- monoclinic NaTmS2O8 (P21/m), (010) surface, 10.3 Å film: HSE06 calculated band gap 4.62 eV
- LaPdIn4 (Cmcm): HISS density of states within about 0.4 eV of the Fermi level 0.277 states/eV per atom